First-principles data

At the PBE0-1/3 level, Sn4Hg2Se3Te3 [Pm] shows a median photon energy hν for optical transitions of 3.561 eV.
At the DFT-PBEsol level, cotunnite HfO2 shows a median photon energy hν for optical transitions of 8.774 eV.
At the hybrid DFT (HSE06) level, ZnHg3V4O14 [C2] shows a median photon energy hν for optical transitions of 7.070 eV.
At the DFT-PBEsol level, Au2GeO3 [Cc] shows a median photon energy hν for optical transitions of 4.672 eV.
According to DFT-PBEsol, Cs2CdTiO4 [I-4] has a median photon energy hν for optical transitions of 7.680 eV.
At the hybrid DFT (HSE06) level, Rb2LiSb [Cmcm] shows a median photon energy hν for optical transitions of 3.298 eV.
According to B1WC, ZrNH [P4/nmm] has a median photon energy hν for optical transitions of 6.096 eV.
At the DFT-PBEsol level, ZrW2O8 [C2/c] shows a median photon energy hν for optical transitions of 6.308 eV.